- BaGdSi4 in Immm, #71, -1% (010) biaxial strain: DFT (PBEsol) volume per atom 21.5 A^3/atom
- Cd2HgS2Se in P3m1: Stillinger-Weber (force field) volume per atom 25.8 A^3/atom
- NbW3S8 in Pmm2, #25: GFN1-xTB (tight binding) volume per atom 16.9 A^3/atom
- MnFeIr3Ni3 in P-4m2, #115: DFT (PBEsol) volume per atom 12.1 A^3/atom